Q: What does r2SCAN+rVV10 give for Na2PaSb2Se6 (C2/m)?
A: The Vzz(Na) is 0.26 ×10²¹ V/m², the electric field gradient asymmetry η at the sodium nucleus is 0.27, the absolute value of the nuclear quadrupole coupling constant of sodium is 0.647 MHz, the maximum sodium nuclear quadrupole resonance (NQR) frequency is 0.327 MHz, the Vzz(Sb) is 3.63 ×10²¹ V/m² and the electric field gradient asymmetry η at the antimony nucleus is 0.67.

Task: estimate the r2SCAN+rVV10 result for tetragonal TbZrSb (I4/mmm).
Answer: Vzz(Zr) -1.20 ×10²¹ V/m², electric field gradient asymmetry η at the zirconium nucleus 0.06, absolute value of the nuclear quadrupole coupling constant of zirconium 5.12 MHz, maximum zirconium nuclear quadrupole resonance (NQR) frequency 1.54 MHz, Vzz(Sb) 2.19 ×10²¹ V/m² and electric field gradient asymmetry η at the antimony nucleus 0.00

Task: estimate the DFT-r2SCAN result for MnRh4Al3 (Pmmm).
Answer: Vzz(Mn) 0.81 ×10²¹ V/m², electric field gradient asymmetry η at the manganese nucleus 0.82, absolute value of the nuclear quadrupole coupling constant of manganese 6.46 MHz and maximum manganese nuclear quadrupole resonance (NQR) frequency 1.76 MHz

Task: estimate the DFT-r2SCAN result for orthorhombic Y2In3Sn (Pmm2).
Answer: Vzz(Sn) 3.82 ×10²¹ V/m² and electric field gradient asymmetry η at the tin nucleus 0.35